First-principles data

low-density amorphous InGaZnO4 (5.53 g/cm³), In atom (bonded to 6 O; 3.55 Å from the defect) at interstitial H (charge +1; as a hydroxyl; nearest metals Zn at 2.3 Å, Zn at 2.4 Å, In at 2.5 Å, Ga at 2.7 Å and Ga at 3.4 Å) by r²SCAN (remark: such values missed their lab check, which had only other elements; a learned potential made the glass) → ¹¹⁵In NQCC (C_Q) 161 MHz, EFG asymmetry parameter η 0.45